Computed values

DFT (r2SCAN) predicts that F on O's site in amorphous In-Ga-Zn oxide (In:Ga:Zn = 2:1:1) (charge +1, as a fluoride ion, with F bonded to In at 2.22 Å, In at 2.29 Å, In at 2.35 Å) (remark: a learned potential made the glass) has a highest harmonic wavenumber of the defect with the host atoms frozen of 340 cm^-1 and a Bader effective charge of that F of -0.81 e.

DFT (r2SCAN) gives the F_O defect in a-In-Ga-Zn-O with a cation ratio of In:Ga:Zn = 1:3:6 (charge +1, as a fluoride ion, with F bonded to Ga at 1.91 Å, Zn at 2.11 Å, In at 2.43 Å) (remark: a learned potential made the glass) a highest harmonic wavenumber of the defect with the host atoms frozen of 402 cm^-1 and a Bader effective charge of that F of -0.80 e.

DFT (r2SCAN) predicts that Cl on O's site in amorphous In-Ga-Zn oxide (In:Ga:Zn = 5:1:6) (charge +1, as a chloride ion, with Cl bonded to Zn at 2.25 Å, Zn at 2.33 Å, Zn at 2.43 Å, Zn at 2.74 Å) (remark: a learned potential made the glass) has a highest harmonic wavenumber of the defect with the host atoms frozen of 304 cm^-1 and a Bader effective charge of that Cl of -0.64 e.

DFT (r2SCAN) predicts that interstitial O in amorphous Ga-Zn oxide (Ga:Zn = 1:5) (charge -2, as an oxide ion, with O bonded to Zn at 1.94 Å, Zn at 1.97 Å, Zn at 1.97 Å, Zn at 1.98 Å) (remark: a learned potential made the glass) has a highest harmonic wavenumber of the defect with the host atoms frozen of 558 cm^-1 and a Bader effective charge of that O of -1.28 e.

DFT (r2SCAN) gives O interstitial in amorphous In-Ga-Zn-O (In:Ga:Zn = 3:1:1) (charge -2, as an oxide ion, with O bonded to Ga at 1.98 Å, Zn at 2.16 Å, In at 2.19 Å, In at 2.29 Å) (remark: a learned potential made the glass) a highest harmonic wavenumber of the defect with the host atoms frozen of 462 cm^-1 and a Bader effective charge of that O of -1.29 e.

DFT (r2SCAN) predicts that interstitial O in amorphous In-Ga-Zn oxide (In:Ga:Zn = 4:2:3) (charge -2, as an oxide ion, with O bonded to Zn at 1.95 Å, Ga at 1.99 Å, In at 2.11 Å, In at 2.57 Å) (remark: a learned potential made the glass) has a highest harmonic wavenumber of the defect with the host atoms frozen of 601 cm^-1 and a Bader effective charge of that O of -1.31 e.

DFT (r2SCAN) gives Cl interstitial in amorphous In-Ga-Zn-O (In:Ga:Zn = 10:1:1) (charge -1, as a chloride ion, with Cl bonded to In at 2.68 Å, In at 2.75 Å, In at 2.82 Å) (remark: a learned potential made the glass) a highest harmonic wavenumber of the defect with the host atoms frozen of 216 cm^-1 and a Bader effective charge of that Cl of -0.70 e.

DFT (r2SCAN) gives interstitial F in amorphous In2O3 (charge -1, as a fluoride ion, with F bonded to In at 2.13 Å, In at 2.24 Å, In at 2.63 Å) (remark: a learned potential made the glass) a highest harmonic wavenumber of the defect with the host atoms frozen of 375 cm^-1 and a Bader effective charge of that F of -0.80 e.

DFT (r2SCAN) predicts that F interstitial in amorphous In-Zn-O (In:Zn = 5:1) (fluorine incorporated as fluoride, bridging two indium atoms at 2.16 and 2.20 Å, defect charge -1) (remark: a learned potential made the glass) has a highest harmonic wavenumber of the defect with the host atoms frozen of 346 cm^-1 and a Bader effective charge of that F of -0.80 e.

DFT (r2SCAN) predicts that the Cl_O defect in amorphous InGaZnO4 with a low mass density of 4.75 g cm⁻³ (charge -1, as a chloride ion, with two electrons trapped near it, with Cl bonded to Ga at 2.26 Å, In at 2.70 Å, Zn at 2.71 Å) (remark: a learned potential made the glass; in a larger cell the conduction band may take its electrons) has a highest harmonic wavenumber of the defect with the host atoms frozen of 302 cm^-1 and a Bader effective charge of that Cl of -0.67 e.

DFT (r2SCAN) gives interstitial Cl in amorphous In-Ga oxide (In:Ga = 1:2) (charge -1, as a chloride ion, with Cl bonded to Ga at 2.38 Å, In at 2.55 Å, In at 2.75 Å) (remark: a learned potential made the glass) a highest harmonic wavenumber of the defect with the host atoms frozen of 284 cm^-1 and a Bader effective charge of that Cl of -0.62 e.

DFT (r2SCAN) gives the N_O defect in a-In-Ga-Zn-O with a cation ratio of In:Ga:Zn = 1:4:1 (charge -1, as a nitride ion, with N bonded to Zn at 1.91 Å, Zn at 1.91 Å, Ga at 1.94 Å, In at 2.11 Å) (remark: a learned potential made the glass) a highest harmonic wavenumber of the defect with the host atoms frozen of 693 cm^-1 and a Bader effective charge of that N of -1.55 e.

DFT (r2SCAN) gives interstitial O in amorphous In-Zn oxide (In:Zn = 2:1) (charge -2, as an oxide ion, with O bonded to Zn at 1.97 Å, Zn at 2.06 Å, In at 2.17 Å, In at 2.19 Å) (remark: a learned potential made the glass) a highest harmonic wavenumber of the defect with the host atoms frozen of 528 cm^-1 and a Bader effective charge of that O of -1.30 e.

DFT (r2SCAN) predicts that one F atom replacing one O atom in amorphous Ga-Zn oxide (Ga:Zn atomic ratio 1:1) (charge -1, as a fluoride ion, with two electrons trapped near it, with F bonded to Ga at 1.88 Å, Ga at 2.01 Å) (remark: a learned potential made the glass; the ion has left its site, so it's more like an interstitial near a neutral vacancy) has a highest harmonic wavenumber of the defect with the host atoms frozen of 481 cm^-1 and a Bader effective charge of that F of -0.80 e.

DFT (r2SCAN) predicts that the N_O defect in a-In-Ga-Zn-O with a cation ratio of In:Ga:Zn = 2:3:1 (charge -1, as a nitride ion, with N bonded to Ga at 1.93 Å, Ga at 1.96 Å, In at 2.18 Å, In at 2.24 Å) (remark: a learned potential made the glass) has a highest harmonic wavenumber of the defect with the host atoms frozen of 635 cm^-1 and a Bader effective charge of that N of -1.58 e.

DFT (r2SCAN) gives the F_O defect in a-In-Ga-Zn-O with a cation ratio of In:Ga:Zn = 1:1:2 (charge -1, as a fluoride ion, with two electrons trapped near it, with F bonded to Ga at 1.99 Å, Zn at 2.01 Å, In at 2.37 Å) (remark: a learned potential made the glass; in a larger cell the conduction band may take its electrons) a highest harmonic wavenumber of the defect with the host atoms frozen of 371 cm^-1 and a Bader effective charge of that F of -0.80 e.

DFT (r2SCAN) gives chlorine substituting for oxygen in amorphous Ga2O3 (charge +1, as a chloride ion, with Cl bonded to Ga at 2.31 Å, Ga at 2.34 Å, Ga at 2.51 Å) (remark: a learned potential made the glass) a highest harmonic wavenumber of the defect with the host atoms frozen of 346 cm^-1 and a Bader effective charge of that Cl of -0.64 e.

DFT (r2SCAN) gives Cl interstitial in amorphous In-Ga-Zn-O (In:Ga:Zn = 1:2:1) (charge -1, as a chloride ion, with Cl bonded to Ga at 2.32 Å, Zn at 2.70 Å, Zn at 2.79 Å) (remark: a learned potential made the glass) a highest harmonic wavenumber of the defect with the host atoms frozen of 296 cm^-1 and a Bader effective charge of that Cl of -0.68 e.

DFT (r2SCAN) predicts that F interstitial in amorphous In-Ga-Zn-O (In:Ga:Zn = 3:1:2) (-1 charge state, F as fluoride coordinated to three Zn atoms at 1.93, 2.09 and 2.16 Å) (remark: a learned potential made the glass) has a highest harmonic wavenumber of the defect with the host atoms frozen of 390 cm^-1 and a Bader effective charge of that F of -0.78 e.

DFT (r2SCAN) gives one F atom replacing one O atom in amorphous In-Ga oxide (In:Ga atomic ratio 1:1) (charge -1, as a fluoride ion, with two electrons trapped near it, with F bonded to In at 2.17 Å, In at 2.44 Å) (remark: a learned potential made the glass; in a larger cell the conduction band may take its electrons) a highest harmonic wavenumber of the defect with the host atoms frozen of 305 cm^-1 and a Bader effective charge of that F of -0.82 e.

DFT (r2SCAN) predicts that O interstitial in amorphous In-Ga-Zn-O (In:Ga:Zn = 1:3:2) (charge -2, as an oxide ion, with O bonded to Ga at 1.91 Å, Ga at 1.92 Å, Zn at 1.96 Å, Zn at 2.05 Å) (remark: a learned potential made the glass) has a highest harmonic wavenumber of the defect with the host atoms frozen of 614 cm^-1 and a Bader effective charge of that O of -1.31 e.

DFT (r2SCAN) predicts that an interstitial H2O (molecular or as 2 OH) in a-In-Ga-Zn-O with In:Ga:Zn = 4:1:1 (charge 0, as two hydroxyls, with O bonded to Zn at 2.08 Å, In at 2.26 Å, In at 2.26 Å, and O bonded to In at 2.09 Å, In at 2.17 Å) (remark: a learned potential made the glass) has a highest harmonic wavenumber of the defect with the host atoms frozen of 3702 cm^-1 and a mean Bader charge on those oxygen atoms of -1.25 e.

DFT (r2SCAN) gives the F_O defect in a-In-Ga-Zn-O with a cation ratio of In:Ga:Zn = 1:1:4 (charge -1, as a fluoride ion, with two electrons trapped near it, with F bonded to Ga at 1.89 Å, Zn at 2.23 Å, Zn at 2.39 Å) (remark: a learned potential made the glass; the ion has left its site, so it's more like an interstitial near a neutral vacancy) a highest harmonic wavenumber of the defect with the host atoms frozen of 417 cm^-1 and a Bader effective charge of that F of -0.81 e.

DFT (r2SCAN) gives Cl interstitial in amorphous In-Ga-O (In:Ga = 1:5) (charge -1, as a chloride ion, with Cl bonded to Ga at 2.38 Å, In at 2.70 Å) (remark: a learned potential made the glass) a highest harmonic wavenumber of the defect with the host atoms frozen of 270 cm^-1 and a Bader effective charge of that Cl of -0.67 e.

DFT (r2SCAN) gives F on O's site in amorphous In-Zn oxide (In:Zn = 1:3) (charge -1, as a fluoride ion, with two electrons trapped near it, with F bonded to Zn at 1.99 Å, Zn at 2.07 Å, Zn at 2.35 Å) (remark: a learned potential made the glass; in a larger cell the conduction band may take its electrons) a highest harmonic wavenumber of the defect with the host atoms frozen of 356 cm^-1 and a Bader effective charge of that F of -0.80 e.

DFT (r2SCAN) predicts that one F atom replacing one O atom in amorphous In-Ga oxide (In:Ga atomic ratio 2:1) (charge -1, as a fluoride ion, with two electrons trapped near it, with F bonded to Ga at 1.88 Å, In at 2.27 Å) (remark: a learned potential made the glass; in a larger cell the conduction band may take its electrons; the ion has left its site, so it's more like an interstitial near a neutral vacancy) has a highest harmonic wavenumber of the defect with the host atoms frozen of 471 cm^-1 and a Bader effective charge of that F of -0.82 e.

DFT (r2SCAN) gives one added water molecule (whole or as two hydroxyls) in amorphous In-Zn oxide (In:Zn = 1:2) (charge 0, as two hydroxyls, with O bonded to In at 2.12 Å, In at 2.20 Å, and O bonded to Zn at 1.99 Å, In at 2.25 Å, In at 2.33 Å) (remark: a learned potential made the glass) a highest harmonic wavenumber of the defect with the host atoms frozen of 3384 cm^-1 and a mean Bader charge on those oxygen atoms of -1.27 e.

DFT (r2SCAN) gives the F_O defect in a-In-Ga-Zn-O with a cation ratio of In:Ga:Zn = 2:1:2 (charge +1, as a fluoride ion, with F bonded to Zn at 2.00 Å, Zn at 2.11 Å, In at 2.24 Å) (remark: a learned potential made the glass) a highest harmonic wavenumber of the defect with the host atoms frozen of 390 cm^-1 and a Bader effective charge of that F of -0.80 e.